crystal; system; functional; remark; result
Si DB (back bonds: 2 Ge, 1 Si) near the HfO₂/SiO₂/Si₀.₇₅Ge₀.₂₅(001) interface (Si₀.₇₅Ge₀.₂₅ pseudomorphic to Si); 0.6 Å into the Si0.75Ge0.25 from interface 4, the lower (001) face of Si0.75Ge0.25 against SiO2, total charge 0, reaction: Si-F + H2O → Si-OH + HF; HISS; "one path at one site in one model; not checked against measurements"; "energy of the initial state relative to the neutral passivated site alone and H2O in the gas 0.36 eV; energy of the transition state relative to the neutral passivated site alone and H2O in the gas 2.11 eV; energy of the final state relative to the neutral passivated site alone and H2O in the gas 0.69 eV"
undercoordinated Si atom with three O neighbours near the interface of 4H-SiC/SiO₂ on the polar faces of the 4H-SiC; 4.6 Å into the amorphous SiO2 from interface 1, the Si face, (0001), of 4H-SiC against SiO2, total charge 0, reaction: Si-Cl + H2O → Si-OH + HCl; hybrid DFT (HSE06); "one path at one site in one model; the bonds that change differ from those named; an end point may not be fully relaxed; not checked against measurements"; "energy of the initial state relative to the neutral passivated site alone and H2O in the gas -0.03 eV; energy of the transition state relative to the neutral passivated site alone and H2O in the gas 1.29 eV"